Within HSE06 on r2SCAN+rVV10 geometries, a 6-layer stack of BN in Ab Bc Ca Ab Ca Ab stacking (sites labeled bottom to top, uppercase for anions and lowercase for cations) (remark: not checked against measurements) is found to have a fraction of the CBM probability density in layer 5 from the bottom of 12 % and a fraction of the CBM probability density in layer 6 from the bottom of 3 %.